DFT results

DFT-LDA run on C2As2F12N2Te4 (space group No. 14), at 2 GPa finished: CBM effective mass = 1.54 mₑ
DFT-LDA run on C16H12O2 (space group No. 4) (remark: doubtful) finished: CBM effective mass = 4.76 mₑ
HSE06 hybrid DFT run on Be2Zn5S7 (space group No. 160), +1% biaxial strain in the (0001) plane finished: CBM effective mass = 0.26 mₑ
r2SCAN meta-GGA run on ordered Ga0.5Al0.5As (space group No. 156), on the lattice of GaAlP2 finished: CBM effective mass = 0.28 mₑ